{"formula": "MnCu3Fe6Al6", "sg": "C2", "case": "+1% biaxial strain in the (010) plane, other dimensions held", "xc": "PET-OMat-S (machine-learned potential)", "energy difference ΔE with respect to the unstrained lattice [meV/atom]": 2.508, "mean in-plane stress σ∥ (positive = tensile) [GPa]": 3.222}
{"formula": "HfTi2PdNi3P4", "sg": "Pm", "case": "+2% biaxial strain in the (001) plane", "xc": "PET-MAD-S 1.6 (machine-learned potential)", "energy difference ΔE with respect to the unstrained lattice [meV/atom]": 9.191, "mean in-plane stress σ∥ (positive = tensile) [GPa]": 5.028}
{"formula": "CsLaS2", "sg": "R-3m", "case": "+1.6% biaxial strain in the (11-20) plane", "xc": "PBEsol", "energy difference ΔE with respect to the unstrained lattice [meV/atom]": 3.767, "mean in-plane stress σ∥ (positive = tensile) [GPa]": 1.217}
{"formula": "tetragonal LaBi₂O₄Cl", "sg": "P4/mmm, No. 123", "case": "biaxially strained by +1% in the (001) plane, cell otherwise fixed", "xc": "CHGNet 0.3.0 (machine-learned potential)", "energy difference ΔE with respect to the unstrained lattice [meV/atom]": 2.122, "mean in-plane stress σ∥ (positive = tensile) [GPa]": 1.786}
{"formula": "trigonal bismuth oxide Bi₂O₃", "sg": "P31c, No. 159", "case": "biaxially strained by -3.6% in the (0001) plane", "xc": "PBEsol", "energy difference ΔE with respect to the unstrained lattice [meV/atom]": 20.71, "mean in-plane stress σ∥ (positive = tensile) [GPa]": -6.538}
{"formula": "cubic antiperovskite Ba₃SnO", "case": "biaxially strained by +3.6% in the (110) plane, cell otherwise fixed", "xc": "MACE-MPA-0 (machine-learned potential)", "energy difference ΔE with respect to the unstrained lattice [meV/atom]": 22.77, "mean in-plane stress σ∥ (positive = tensile) [GPa]": 2.765}
{"formula": "tetragonal iron gallium oxide FeGaO₄", "sg": "I4₁md, No. 109", "case": "biaxially strained by -1.6% in the (001) plane", "xc": "CHGNet 0.3.0 (machine-learned potential)", "energy difference ΔE with respect to the unstrained lattice [meV/atom]": 2.714, "mean in-plane stress σ∥ (positive = tensile) [GPa]": -2.594}
{"formula": "orthorhombic intermetallic Fe₅PdNi₆", "sg": "Cmmm, No. 65", "case": "-4.5% [100] uniaxial strain, lateral dimensions fixed", "xc": "EAM (force field)", "energy difference ΔE with respect to the unstrained lattice [meV/atom]": 13.11, "uniaxial normal stress (compression negative) [GPa]": -8.058}
{"formula": "tetragonal intermetallic MnPt₃", "sg": "P4/mmm, No. 123", "case": "biaxially strained by +2.4% in the (001) plane, cell otherwise fixed", "xc": "r2SCAN", "remark": "doubtful", "energy difference ΔE with respect to the unstrained lattice [meV/atom]": 24.69}
{"formula": "tetragonal ordered Hf₀.₇₅Zr₀.₂₅O₂", "sg": "I4̄2m, No. 121", "case": "biaxially strained by +2% in the (001) plane", "xc": "PET-OMAD-S (machine-learned potential)", "energy difference ΔE with respect to the unstrained lattice [meV/atom]": 14.85, "mean in-plane stress σ∥ (positive = tensile) [GPa]": 10.64}
{"formula": "monoclinic ordered PbS₀.₂Se₀.₈", "sg": "C2/m, No. 12", "case": "biaxially strained by +2% in the (001) plane, cell otherwise fixed", "xc": "PBEsol", "energy difference ΔE with respect to the unstrained lattice [meV/atom]": 8.827, "mean in-plane stress σ∥ (positive = tensile) [GPa]": 2.457}
{"formula": "orthorhombic intermetallic MoIr₂Co", "sg": "Cmcm, No. 63", "case": "biaxially strained by -0.75% in the (001) plane", "xc": "PET-OMAD-S (machine-learned potential)", "energy difference ΔE with respect to the unstrained lattice [meV/atom]": 3.082, "mean in-plane stress σ∥ (positive = tensile) [GPa]": -5.011}
{"formula": "trigonal iron cobalt silicide FeCoSi", "sg": "P3m1, No. 156", "case": "biaxially strained by +1% in the (112̄0) plane", "xc": "PBEsol", "remark": "doubtful", "energy difference ΔE with respect to the unstrained lattice [meV/atom]": 2.515}
{"formula": "rock-salt SnTe", "case": "+1% [111] uniaxial strain", "xc": "PET-OMat-S (machine-learned potential)", "energy difference ΔE with respect to the unstrained lattice [meV/atom]": 0.311, "uniaxial normal stress (compression negative) [GPa]": 0.301}
{"formula": "trigonal MgHg₅S₂Te₄", "sg": "P3m1, No. 156", "case": "biaxially strained by +2.4% in the (0001) plane, cell otherwise fixed", "xc": "TM", "energy difference ΔE with respect to the unstrained lattice [meV/atom]": 10.49, "mean in-plane stress σ∥ (positive = tensile) [GPa]": 2.137}
{"formula": "C6H8O4", "sg": "P1", "case": "+1.2% biaxial strain in the (010) plane", "xc": "rVV10", "energy difference ΔE with respect to the unstrained lattice [meV/atom]": 0.211, "mean in-plane stress σ∥ (positive = tensile) [GPa]": 0.365}
{"formula": "orthorhombic intermetallic V₂Pt₃", "sg": "Immm, No. 71", "case": "biaxially strained by -1.5% in the (100) plane", "xc": "MEAM (force field)", "energy difference ΔE with respect to the unstrained lattice [meV/atom]": 12.83, "mean in-plane stress σ∥ (positive = tensile) [GPa]": -9.808}
{"formula": "trigonal intermetallic Cu₂Al₃", "sg": "P3̄m1, No. 164", "case": "biaxially strained by +1.6% in the (101̄0) plane", "xc": "EAM (force field)", "energy difference ΔE with respect to the unstrained lattice [meV/atom]": 1.371, "mean in-plane stress σ∥ (positive = tensile) [GPa]": 0.894}
{"formula": "tetragonal intermetallic Pt₃CuNiAl₃", "sg": "I4mm, No. 107", "case": "biaxially strained by -2% in the (100) plane", "xc": "EAM (force field)", "energy difference ΔE with respect to the unstrained lattice [meV/atom]": 9.025, "mean in-plane stress σ∥ (positive = tensile) [GPa]": -5.063}
{"formula": "rhombohedral intermetallic ZrRh₄Ga₃", "sg": "R3̄m, No. 166", "case": "biaxially strained by -1% in the (0001) plane", "xc": "PET-MAD-S 1.6 (machine-learned potential)", "energy difference ΔE with respect to the unstrained lattice [meV/atom]": 2.381, "mean in-plane stress σ∥ (positive = tensile) [GPa]": -2.603}
{"formula": "orthorhombic scandium indium aluminum nitride ScIn₃AlN₅", "sg": "Imm2, No. 44", "case": "biaxially strained by +3% in the (001) plane, cell otherwise fixed", "xc": "r2SCAN+SOC", "energy difference ΔE with respect to the unstrained lattice [meV/atom]": 24.52, "mean in-plane stress σ∥ (positive = tensile) [GPa]": 8.747}
{"formula": "hexagonal Mg₂Ni", "case": "strained +1.5% in shear between [112̄0] and [11̄00]", "xc": "MACE-MPA-0 (machine-learned potential)", "energy difference ΔE with respect to the unstrained lattice [meV/atom]": 0.380, "shear stress τ [GPa]": 0.469}
{"formula": "trigonal ordered Si₀.₂₅Ge₀.₇₅", "sg": "P3m1, No. 156", "case": "biaxially strained by +3% in the (0001) plane, cell otherwise fixed", "xc": "LDA", "energy difference ΔE with respect to the unstrained lattice [meV/atom]": 22.73, "mean in-plane stress σ∥ (positive = tensile) [GPa]": 5.308}
{"formula": "W2MoSe4Te2", "sg": "P3m1", "case": "+0.75% biaxial strain in the (0001) plane", "xc": "SevenNet-0+D3(BJ) (machine-learned potential)", "energy difference ΔE with respect to the unstrained lattice [meV/atom]": 1.495, "mean in-plane stress σ∥ (positive = tensile) [GPa]": 1.446}